Simulation summary

Within r2SCAN-L, the Nb-Cr-Ru compound Nb2CrRu (space group Fm-3m) is found to have a volume of 15.4 Å³/atom.